{"formula": "ZrTeS4", "sg": "Pmn21, No. 31", "xc": "r²SCAN+rVV10 shifted to the HSE06 gap", "calculated onset above band gap [eV]": 0.03, "onset of direct absorption at 10 per μm [eV]": 1.82, "efficiency of an ideal solar cell 0.5 μm thick by direct absorption [%]": 28.6}
{"formula": "K2NbBr6", "sg": "P21/c", "xc": "r²SCAN+rVV10", "mean Bader basin volume (K) [Å³]": 21.7, "mean Bader basin volume (Nb) [Å³]": 13.3, "mean Bader basin volume (Br) [Å³]": 37.4}
{"formula": "Ta2PtS5", "sg": "Cmcm", "xc": "r²SCAN+rVV10", "interband ε2 (0.5 eV)": 3.1, "interband ε2 (0.75 eV)": 1.6, "interband ε2 (1 eV)": 3.2, "interband ε2 (1.25 eV)": 7.7, "interband ε2 (1.5 eV)": 9.9, "interband ε2 (2 eV)": 6.4}
{"formula": "MgNi2In2", "sg": "P-3m1, No. 164", "xc": "r²SCAN", "unscreened plasma energy of free electrons [eV]": 5.68, "least unscreened plasma energy over polarisations [eV]": 5.63, "lowest plasmon [eV]": 12.78, "sunlight absorbed by an opaque piece [%]": 43, "daylight through a 10 nm film [%]": 31, "width of hyperbolic range [eV]": 0.00}